First-principles data

Calculations on Li₂ThP₂ in P-3m1 with r²SCAN+rVV10 yield a total magnetic moment per atom of 0.00 μB/atom.

Calculations on HfTi2Nb4Mo in C2/m with r²SCAN yield a total magnetic moment per atom of 0.00 μB/atom.

With HSE06+D3, we obtain for PbS in Pnma a total magnetic moment per atom of 0.00 μB/atom.

With r²SCAN+rVV10, we obtain for TlSbSe2 in R-3m a total magnetic moment per atom of 0.00 μB/atom.

With r²SCAN+rVV10, we obtain for ZnSeO₄ in I-4 a total magnetic moment per atom of 0.00 μB/atom.

Calculations on Sc₃Ge₂SbTe₈ in Cm with r²SCAN+rVV10 yield a total magnetic moment per atom of 0.00 μB/atom.

Calculations on Ca4RhV3O12 in P-1 with r²SCAN+U yield a total magnetic moment per atom of 0.00 μB/atom.

Calculations on MoB4 in R-3m with r²SCAN+rVV10 yield a total magnetic moment per atom of 0.00 μB/atom.

Calculations on Li₄CrVO₆ in C2 with r²SCAN+U yield a total magnetic moment per atom of 0.00 μB/atom.

With r²SCAN, we obtain for MgNi₃O₄ in Pm-3m a total magnetic moment per atom of 0.00 μB/atom.

Calculations on Ni₃Pt₃Rh₄Ir₂O₁₈ in Pbam with r²SCAN+U yield a total magnetic moment per atom of 0.06 μB/atom.

Calculations on CsRb₂Ag₂GaS₄ in P2₁/c with r²SCAN+rVV10 yield a total magnetic moment per atom of 0.00 μB/atom.

With r²SCAN, we obtain for ScAlO₃ in R3c a total magnetic moment per atom of 0.00 μB/atom.

Calculations on RuOs₃Al₁₂ in Amm2 with HSE yield a total magnetic moment per atom of 0.00 μB/atom.

With r²SCAN, we obtain for Rh₆VO₄(PO₄)₅ in Imm2 a total magnetic moment per atom of 0.00 μB/atom.

With r²SCAN, we obtain for Y₂S₃ in C2/m a total magnetic moment per atom of 0.00 μB/atom.